1. rock-salt ScS, Bi_Sc, 1 out of 27: r²SCAN (remark: doubtful: a label or description may not fit the structure that was computed) average nearest-neighbor distance at the 6-coordinate dopant site 3.028 Å
2. antiperovskite Rb3AuO (Pm-3m), Cl substituting for O, 1 in 7: r²SCAN average nearest-neighbor distance at the 6-coordinate dopant site 3.158 Å, relative variation of the volume per atom 3.767 %